At the LDA level, Ba3SSe2 (P-3m1) (remark: without LO-TO splitting) shows a highest Γ-point phonon frequency of 209 1/cm. At the r2SCAN+D3(BJ) level, SSe2TeV2 (P3m1) (remark: without LO-TO splitting) shows a highest Γ-point phonon frequency of 342 1/cm.